First-principles data

formula; symmetry; method; theoretical band-gap energy [eV]
Zn₇ReO₈(O₂)₄; P1, No. 1; r2SCAN meta-GGA; 0.58